HSE06 on r2SCAN geometries gives an O atom (bonded to 2 In and 1 Ga at 1.85 to 2.19 Å) (the lower in coupling of 2 such) in InGaZnO4 in the amorphous phase (sample 1, generated by quenching, no defect introduced) (remark: such values missed their lab check; a learned potential made the glass) a ¹⁷O quadrupolar coupling constant C_Q of 4.40 MHz.